DFT results

1. Sr3Hf3Al2C2 (P-4m2, tetragonal): PBE density of states within about 0.2 eV of the Fermi level 0.389 states/eV per atom